First-principles data

MgCuAl in Imma
functional: WC
electronic DOS in a window of about ±0.2 eV centered on the Fermi energy: 0.247 states/eV per atom

IrBa2O4 in I4/mmm, tetragonal, +3.6% [100]/[001] shear strain
functional: r²SCAN
electronic DOS in a window of about ±0.2 eV centered on the Fermi energy: 0.505 states/eV per atom
strain energy Es: 2.692 meV per atom
τ_shear: 1.561 GPa

Ge4Si3C in Pm, -1.2% biaxial strain in the (100) plane
functional: SG4
electronic DOS in a window of about ±0.2 eV centered on the Fermi energy: 0.177 states/eV per atom
strain energy Es: 3.106 meV per atom
⟨σ∥⟩ (tension positive): -2.156 GPa

Ru2SrS4O2 in C2, monoclinic, biaxially strained by +1% in the (001) plane
functional: GGA-PBEsol
electronic DOS in a window of about ±0.2 eV centered on the Fermi energy: 0.449 states/eV per atom
strain energy Es: 1.705 meV per atom
⟨σ∥⟩ (tension positive): 1.536 GPa

AlPt2ZrCa in I-4m2, tetragonal
functional: HSE
electronic DOS in a window of about ±0.2 eV centered on the Fermi energy: 0.600 states/eV per atom

ZnNiCa in Imma, orthorhombic, constrained to the CaNiAu lattice
functional: r²SCAN
electronic DOS in a window of about ±0.2 eV centered on the Fermi energy: 0.644 states/eV per atom
directionally averaged bare plasma frequency: 4.539 eV
direction-averaged resistivity scaling figure of merit (ρ0λ): 12.10 10⁻¹⁶ Ω m²

monteponite (CdO)
functional: optB88-vdW
electronic DOS in a window of about ±0.2 eV centered on the Fermi energy: 0.254 states/eV per atom
mean Fermi speed: 2.200 10⁵ m/s

Au2Mo3Ta in Amm2, orthorhombic
functional: HISS
electronic DOS in a window of about ±0.2 eV centered on the Fermi energy: 0.458 states/eV per atom

Lu2N in P-3m1, trigonal
functional: r²SCAN
electronic DOS in a window of about ±0.2 eV centered on the Fermi energy: 0.863 states/eV per atom
mean Fermi speed: 2.865 10⁵ m/s
directionally averaged bare plasma frequency: 3.449 eV
unscreened plasma energy in the basal plane: 3.578 eV
free-carrier plasma energy in the c direction: 3.175 eV
direction-averaged resistivity scaling figure of merit (ρ0λ): 13.89 10⁻¹⁶ Ω m²

Zn2BaGeSi in I4mm, tetragonal
functional: HSE
electronic DOS in a window of about ±0.2 eV centered on the Fermi energy: 0.141 states/eV per atom
polycrystalline shear modulus in the Voigt-Reuss-Hill approximation: 34.03 GPa
aggregate Young's modulus Y (VRH): 85.93 GPa
elastic constant C11: 116.4 GPa
elastic constant C12: 31.26 GPa
elastic constant C13: 37.88 GPa

Nb4TiTaSi4 in P4/m, tetragonal, +1% biaxial strain in (001), no Poisson relaxation
functional: SOGGA
electronic DOS in a window of about ±0.2 eV centered on the Fermi energy: 0.569 states/eV per atom
strain energy Es: 4.204 meV per atom
⟨σ∥⟩ (tension positive): 4.785 GPa

AuLaSi in P6_3/mmc, hexagonal
functional: WC
electronic DOS in a window of about ±0.2 eV centered on the Fermi energy: 0.560 states/eV per atom